We ran r²SCAN+rVV10 on glassy (Ti0.83Zr0.17)O2 (remark: a learned potential made the glass) and found that its harmonic lattice specific heat CV at 500 K is 0.755 kJ/(kg K) and its harmonic lattice specific heat CV at 600 K is 0.784 kJ/(kg K). When a-B13.1Si12.3Ca10.7Al3.6O60.3 is calculated with r²SCAN with HSE06's shift (remark: a learned potential made the glass), the calculated band gap energy by the Tauc method is 6.792 eV and the refractive index at 633 nm is 1.569. We ran DFT (r2SCAN) on a-Ta21.7Hf5.7Al2.7O69.8 (remark: a learned potential made the glass) and found that its static relative permittivity εr is 17.394. We ran DFT (r2SCAN) on a-Mg24.7Si16.6Ti3.6O35.3N19.8 (remark: a learned potential made the glass) and found that its calculated energy gap including band tails is 2.629 eV.